Compound & System & Method & Remark & Ru-Cl separation at the saddle point (bond formed in the reaction) [Å] & Al-Cl separation at the saddle point (bond broken in the reaction) [Å] & r‡(Ru-Cl), shorter of two cleaved bonds [Å] & r‡(Ru-Cl), longer of two cleaved bonds [Å] & Lower bound on the imaginary frequency of the transition state [cm^-1] \\
\hline
RuAl(110) with 1.0 Cl per nm² on the terrace & etch step *Ru + *Cl → RuCl(g) (the Ru is an adatom, and takes Cl from the terrace), surface unit cell of 1.00 nm² & r²SCAN+rVV10 & r2SCAN+rVV10's magnetism here may be an artefact & 2.64 & 2.50 & 2.79 & 2.79 & 102 \\